Simulation summary

With r2SCAN+rVV10//rev-vdW-DF2, we obtain for AlClI$_2$* on Al-terminated θ-CuAl$_2$(001) (remark: the same calculation in rev-vdW-DF2 missed its lab check on binding energies) a harmonic free energy of adsorption at 10 Pa (200 °C) of -0.73 eV, a harmonic free energy of adsorption at 10 Pa (300 °C) of -0.47 eV and a harmonic free energy of adsorption at 10 Pa (400 °C) of -0.21 eV.
With rev-vdW-DF2, we obtain for HCHO adsorbed on Al-terminated Al3Ta(110) (remark: this method missed its lab check on binding energies) a harmonic free energy of adsorption at 10 Pa (200 °C) of -0.30 eV, a harmonic free energy of adsorption at 10 Pa (300 °C) of -0.03 eV and a harmonic free energy of adsorption at 10 Pa (400 °C) of 0.23 eV.
With rev-vdW-DF2, we obtain for SiH2Cl2 adsorbed on Si-terminated ZrSi2(021) (axes c < a < b) (remark: this method missed its lab check on binding energies) a harmonic free energy of adsorption at 10 Pa (200 °C) of 0.74 eV, a harmonic free energy of adsorption at 10 Pa (300 °C) of 0.98 eV and a harmonic free energy of adsorption at 10 Pa (400 °C) of 1.21 eV.
With optB88-vdW//rev-vdW-DF2, we obtain for NO on Al/Co-terminated CoAl(110) (remark: the same calculation in rev-vdW-DF2 missed its lab check on binding energies) a harmonic free energy of adsorption at 10 Pa (200 °C) of -1.40 eV, a harmonic free energy of adsorption at 10 Pa (300 °C) of -1.16 eV and a harmonic free energy of adsorption at 10 Pa (400 °C) of -0.91 eV.
Calculations on chd adsorbed on Ir(111) (chd: 1,3-cyclohexadiene) with optB88-vdW//rev-vdW-DF2 (remark: the same calculation in rev-vdW-DF2 missed its lab check on binding energies) yield a harmonic free energy of adsorption at 10 Pa (200 °C) of -0.96 eV, a harmonic free energy of adsorption at 10 Pa (300 °C) of -0.67 eV and a harmonic free energy of adsorption at 10 Pa (400 °C) of -0.37 eV.
Calculations on the SiF$_3$N(CH$_3$)$_2$ adsorbate on a Mo/Si-terminated (110) slab of tetragonal MoSi$_2$ with optB88-vdW//rev-vdW-DF2 (remark: the same calculation in rev-vdW-DF2 missed its lab check on binding energies) yield a harmonic free energy of adsorption at 10 Pa (200 °C) of 0.60 eV, a harmonic free energy of adsorption at 10 Pa (300 °C) of 0.89 eV and a harmonic free energy of adsorption at 10 Pa (400 °C) of 1.17 eV.
Calculations on adsorbed SiBr$_3$I on Si-terminated C54-TiSi$_2$(111) with r2SCAN+rVV10//rev-vdW-DF2 (remark: the same calculation in rev-vdW-DF2 missed its lab check on binding energies) yield a harmonic free energy of adsorption at 10 Pa (200 °C) of 0.82 eV, a harmonic free energy of adsorption at 10 Pa (300 °C) of 1.08 eV and a harmonic free energy of adsorption at 10 Pa (400 °C) of 1.34 eV.
Calculations on atomic bromine adsorbed on Al-terminated Al$_3$Ti(110) with r2SCAN+rVV10//rev-vdW-DF2 (remark: the same calculation in rev-vdW-DF2 missed its lab check on binding energies) yield a harmonic free energy of adsorption at 10 Pa (200 °C) of -2.31 eV, a harmonic free energy of adsorption at 10 Pa (300 °C) of -2.11 eV and a harmonic free energy of adsorption at 10 Pa (400 °C) of -1.91 eV.
Calculations on SiF$_3$I adsorbed on Ni-terminated δ-Ni$_2$Si(100) (axes b < a < c) with r2SCAN+rVV10//rev-vdW-DF2 (remark: the same calculation in rev-vdW-DF2 missed its lab check on binding energies) yield a harmonic free energy of adsorption at 10 Pa (200 °C) of 0.28 eV, a harmonic free energy of adsorption at 10 Pa (300 °C) of 0.52 eV and a harmonic free energy of adsorption at 10 Pa (400 °C) of 0.76 eV.
With rev-vdW-DF2, we obtain for SiCl$_3$F adsorbed on CsCl-type RuSi(110) with Ru/Si termination (remark: this method missed its lab check on binding energies) a harmonic free energy of adsorption at 10 Pa (200 °C) of 0.81 eV, a harmonic free energy of adsorption at 10 Pa (300 °C) of 1.05 eV and a harmonic free energy of adsorption at 10 Pa (400 °C) of 1.28 eV.
With RPBE//rev-vdW-DF2, we obtain for SiH$_2$Cl$_2$ on Si/Ti-terminated Ti$_5$Si$_3$(0001) (remark: the same calculation in rev-vdW-DF2 missed its lab check on binding energies; its magnetic state may differ from rev-vdW-DF2's; the program warned about an electronic state; some starts fell apart, so it may be short-lived) a harmonic free energy of adsorption at 10 Pa (200 °C) of -0.38 eV, a harmonic free energy of adsorption at 10 Pa (300 °C) of -0.11 eV and a harmonic free energy of adsorption at 10 Pa (400 °C) of 0.16 eV.
Calculations on Rh(EtCp)(cod) adsorbed on Rh(111) (cod: 1,5-cyclooctadiene) with r2SCAN+rVV10//rev-vdW-DF2 (remark: the same calculation in rev-vdW-DF2 missed its lab check on binding energies; the slab's lower magnetic state isn't used) yield a harmonic free energy of adsorption at 10 Pa (200 °C) of -0.63 eV, a harmonic free energy of adsorption at 10 Pa (300 °C) of -0.35 eV and a harmonic free energy of adsorption at 10 Pa (400 °C) of -0.08 eV.
Calculations on CH$_2$CCH$_2$* on Mo(321) with RPBE//rev-vdW-DF2 (remark: the same calculation in rev-vdW-DF2 missed its lab check on binding energies) yield a harmonic free energy of adsorption at 10 Pa (200 °C) of -0.61 eV, a harmonic free energy of adsorption at 10 Pa (300 °C) of -0.33 eV and a harmonic free energy of adsorption at 10 Pa (400 °C) of -0.06 eV.
Calculations on c-[CH$_2$CH$_2$CH$_2$CHCH] adsorbed on Mo$_3$Si(110) with Si termination with rev-vdW-DF2 (remark: this method missed its lab check on binding energies) yield a harmonic free energy of adsorption at 10 Pa (200 °C) of 0.50 eV, a harmonic free energy of adsorption at 10 Pa (300 °C) of 0.78 eV and a harmonic free energy of adsorption at 10 Pa (400 °C) of 1.05 eV.
Calculations on SiBr$_4$/NbSi$_2$(10-12) (Si-terminated) with r2SCAN+rVV10//rev-vdW-DF2 (remark: the same calculation in rev-vdW-DF2 missed its lab check on binding energies) yield a harmonic free energy of adsorption at 10 Pa (200 °C) of 0.76 eV, a harmonic free energy of adsorption at 10 Pa (300 °C) of 1.01 eV and a harmonic free energy of adsorption at 10 Pa (400 °C) of 1.26 eV.
Calculations on SiCl3I adsorbed on Si-terminated NiSi2(111) with rev-vdW-DF2 (remark: this method missed its lab check on binding energies) yield a harmonic free energy of adsorption at 10 Pa (200 °C) of 0.79 eV, a harmonic free energy of adsorption at 10 Pa (300 °C) of 1.04 eV and a harmonic free energy of adsorption at 10 Pa (400 °C) of 1.29 eV.
Calculations on SiCl4 adsorbed on Cu(111) with r2SCAN+rVV10//rev-vdW-DF2 (remark: the same calculation in rev-vdW-DF2 missed its lab check on binding energies) yield a harmonic free energy of adsorption at 10 Pa (200 °C) of 0.65 eV, a harmonic free energy of adsorption at 10 Pa (300 °C) of 0.88 eV and a harmonic free energy of adsorption at 10 Pa (400 °C) of 1.11 eV.
Calculations on AlBrI$_2$/γ-TiAl(110) (Al-terminated) with rev-vdW-DF2 (remark: this method missed its lab check on binding energies; some starts fell apart, so it may be short-lived) yield a harmonic free energy of adsorption at 10 Pa (200 °C) of -0.88 eV, a harmonic free energy of adsorption at 10 Pa (300 °C) of -0.61 eV and a harmonic free energy of adsorption at 10 Pa (400 °C) of -0.34 eV.
Calculations on RuCp2 adsorbed on Ru(10-15) with RPBE//rev-vdW-DF2 (remark: the same calculation in rev-vdW-DF2 missed its lab check on binding energies; some starts fell apart, so it may be short-lived) yield a harmonic free energy of adsorption at 10 Pa (200 °C) of 0.49 eV, a harmonic free energy of adsorption at 10 Pa (300 °C) of 0.75 eV and a harmonic free energy of adsorption at 10 Pa (400 °C) of 1.00 eV.
Calculations on Ti(CH$_3$)Cl$_3$ on N/Ti-terminated TiN(100) with RPBE//rev-vdW-DF2 (remark: the same calculation in rev-vdW-DF2 missed its lab check on binding energies) yield a harmonic free energy of adsorption at 10 Pa (200 °C) of -0.12 eV, a harmonic free energy of adsorption at 10 Pa (300 °C) of 0.19 eV and a harmonic free energy of adsorption at 10 Pa (400 °C) of 0.49 eV.
With optB88-vdW//rev-vdW-DF2, we obtain for CH$_3$CH$_2$OH* on Co(0001) (remark: the same calculation in rev-vdW-DF2 missed its lab check on binding energies) a harmonic free energy of adsorption at 10 Pa (200 °C) of 0.50 eV, a harmonic free energy of adsorption at 10 Pa (300 °C) of 0.73 eV and a harmonic free energy of adsorption at 10 Pa (400 °C) of 0.97 eV.
Calculations on (CH3)3CNH2 adsorbed on Si-terminated tetragonal WSi2(112) with RPBE//rev-vdW-DF2 (remark: the same calculation in rev-vdW-DF2 missed its lab check on binding energies) yield a harmonic free energy of adsorption at 10 Pa (200 °C) of 0.77 eV, a harmonic free energy of adsorption at 10 Pa (300 °C) of 1.04 eV and a harmonic free energy of adsorption at 10 Pa (400 °C) of 1.30 eV.
Calculations on SiH$_3$CH$_3$/CoSi$_2$(111) (Si-terminated) with optB88-vdW//rev-vdW-DF2 (remark: the same calculation in rev-vdW-DF2 missed its lab check on binding energies) yield a harmonic free energy of adsorption at 10 Pa (200 °C) of 0.70 eV, a harmonic free energy of adsorption at 10 Pa (300 °C) of 0.90 eV and a harmonic free energy of adsorption at 10 Pa (400 °C) of 1.10 eV.
Calculations on CH$_2$CHCCH on Al/Ir-terminated IrAl(110) with optB88-vdW//rev-vdW-DF2 (remark: the same calculation in rev-vdW-DF2 missed its lab check on binding energies) yield a harmonic free energy of adsorption at 10 Pa (200 °C) of -1.18 eV, a harmonic free energy of adsorption at 10 Pa (300 °C) of -0.87 eV and a harmonic free energy of adsorption at 10 Pa (400 °C) of -0.57 eV.
With r2SCAN+rVV10//rev-vdW-DF2, we obtain for SiHCl$_3$* on Si-terminated IrSi(011) (setting with b < a < c) (remark: the same calculation in rev-vdW-DF2 missed its lab check on binding energies) a harmonic free energy of adsorption at 10 Pa (200 °C) of 0.63 eV, a harmonic free energy of adsorption at 10 Pa (300 °C) of 0.87 eV and a harmonic free energy of adsorption at 10 Pa (400 °C) of 1.10 eV.
Calculations on Al(CH2CHCH2)Cl2 adsorbed on Al/Ni-terminated NiAl(110) with rev-vdW-DF2 (remark: this method missed its lab check on binding energies) yield a harmonic free energy of adsorption at 10 Pa (200 °C) of -0.46 eV, a harmonic free energy of adsorption at 10 Pa (300 °C) of -0.17 eV and a harmonic free energy of adsorption at 10 Pa (400 °C) of 0.11 eV.
With rev-vdW-DF2, we obtain for the surface ring cyclo[CH(SiCl$_3$)CHCHCHCH] on Si-terminated PtSi(011) (in the setting with b < a < c) (remark: this method missed its lab check on binding energies) a harmonic free energy of adsorption at 10 Pa (200 °C) of -0.63 eV, a harmonic free energy of adsorption at 10 Pa (300 °C) of -0.32 eV and a harmonic free energy of adsorption at 10 Pa (400 °C) of -0.01 eV.
With optB88-vdW//rev-vdW-DF2, we obtain for CH$_3$CH$_2$CH$_2$CH$_3$* on Ni(111) (remark: the same calculation in rev-vdW-DF2 missed its lab check on binding energies) a harmonic free energy of adsorption at 10 Pa (200 °C) of 0.54 eV, a harmonic free energy of adsorption at 10 Pa (300 °C) of 0.76 eV and a harmonic free energy of adsorption at 10 Pa (400 °C) of 0.98 eV.
Calculations on CO on (010)-oriented ScSi with a mixed Sc/Si terminating layer (crystal axes chosen so that c < a < b) with optB88-vdW//rev-vdW-DF2 (remark: the same calculation in rev-vdW-DF2 missed its lab check on binding energies; the program warned about an electronic state) yield a harmonic free energy of adsorption at 10 Pa (200 °C) of -0.51 eV, a harmonic free energy of adsorption at 10 Pa (300 °C) of -0.27 eV and a harmonic free energy of adsorption at 10 Pa (400 °C) of -0.03 eV.
Calculations on adsorbed PH$_3$ on Ni–Si-terminated NiSi(010) (lattice constants ordered b < a < c) with RPBE//rev-vdW-DF2 (remark: the same calculation in rev-vdW-DF2 missed its lab check on binding energies) yield a harmonic free energy of adsorption at 10 Pa (200 °C) of 0.67 eV, a harmonic free energy of adsorption at 10 Pa (300 °C) of 0.89 eV and a harmonic free energy of adsorption at 10 Pa (400 °C) of 1.12 eV.
Calculations on RuCl4 on Al-terminated RuAl(100) with RPBE//rev-vdW-DF2 (remark: the same calculation in rev-vdW-DF2 missed its lab check on binding energies) yield a harmonic free energy of adsorption at 10 Pa (200 °C) of -4.07 eV, a harmonic free energy of adsorption at 10 Pa (300 °C) of -3.79 eV and a harmonic free energy of adsorption at 10 Pa (400 °C) of -3.51 eV.
Calculations on Hacac adsorbed on Al/Sc-terminated Al3Sc(111) (Hacac: acetylacetone (enol)) with rev-vdW-DF2 (remark: this method missed its lab check on binding energies) yield a harmonic free energy of adsorption at 10 Pa (200 °C) of -0.23 eV, a harmonic free energy of adsorption at 10 Pa (300 °C) of 0.06 eV and a harmonic free energy of adsorption at 10 Pa (400 °C) of 0.34 eV.